ordered W₀.₂₅Mo₀.₇₅SeTe (Imm2)
functional: HSE06
calculated minimum direct band gap: 1.347 eV